Computed values

| crystal | space group | case | functional | remark | result |
|---|---|---|---|---|---|
| USb(110) slab | Pm-3m | slab thickness = 15.6 Å | PBEsol+SOC | - | work function 3.87 eV |
| Pt2BiSb | P-6m2 | neutral vacancy on the bismuth sublattice, 32-atom host supercell | r2SCAN meta-GGA | - | mean outward shift of the defect site's first shell of neighbours 0.006 Å; largest shift of a host atom 0.122 Å |
| BaSr2In3 | - | (101) film, film thickness ~8 Å, {310}-oriented with respect to the parent cubic axes, Al in place of the outermost In | GGA-PBEsol | - | density of states within about 0.2 eV of the Fermi level 0.676 states/eV per atom |
| CuSbF6 | R-3 | neutral fluorine self-interstitial, 32-atom host supercell | GGA-PBEsol | doubtful: it relaxed to a cell whose proportions differ from the given one's by over 8% | density of states within about 0.4 eV of the Fermi level 0.308 states/eV per atom; spin polarisation near the Fermi level -55.01 %; net spin moment of the cell 1.045 μB; largest spin moment on one atom 0.301 μB |
| Mg4W3TeO16 | C2 | - | r2SCAN meta-GGA | - | formation energy -2.47 eV/atom |
| PtPd9Bi2 | P4/mmm | neutral vacancy on the bismuth sublattice, 24-atom host supercell, chemical potentials taken from the elemental phases | r2SCAN meta-GGA | - | formation energy 2.54 eV |
| CuBSe2 | C2/m | P substituting for Se (3-fold site), 1 in 16 | PBEsol+DMFT | - | largest lasting moment of a d shell in the paramagnet 0.015 μB; largest instantaneous moment of a d shell 0.480 μB |
| MgRuFeP2 | I-4m2 | - | r2SCAN meta-GGA | - | lattice constant a 3.913 Å; lattice constant c 9.027 Å |
| Ta3RuSe8 | Cm | As substituting for Se (site 2 of 4), 1 in 16 | r2SCAN meta-GGA | doubtful: it includes the strain energy of another functional's geometry | substitution energy 1.64 eV |
| CaGe2O5 | Pbam | Bi substituting for Ca, 1 in 4 | HSE06 hybrid DFT | - | calculated widest gap near the Fermi level 3.415 eV; calculated gap between filled and empty levels 0.000 eV |
| K2CdGeS4 | I-42m | - | r2SCAN meta-GGA | - | volume 24.7 Å³/atom |
| Sr2CuGe2 | - | (010) film, thickness t ≈ 9 Å (ordered-cell indices) | HSEsol | - | calculated band gap 0.00 eV |
| Au9In3Bi2Sb | R3 | - | vdW-DF3-opt2 | - | calculated band gap 0.00 eV |
| IrRhIn2 | P4/mmm | neutral vacancy on the rhodium sublattice, 32-atom host supercell | GGA-PBEsol | - | density of states within about 0.4 eV of the Fermi level 0.412 states/eV per atom |
| Ca4Ag3Bi | R-3m | neutral vacancy on the calcium sublattice (next to 7 Ag, 1 Bi and 6 Ca), 32-atom host supercell, chemical potentials taken from the elemental phases | PET-MAD-S 1.6 (machine-learned potential) | - | formation energy 1.79 eV |
| Mn2IrSi | F-43m | - | GGA-PBEsol | - | elastic constant C12 213.8 GPa; elastic constant C44 143.7 GPa; largest spin moment on one atom 2.851 μB; Poisson's ratio (Hill average) 0.316; longitudinal speed of sound in a polycrystal 5.986 km/s; transverse speed of sound in a polycrystal 3.104 km/s |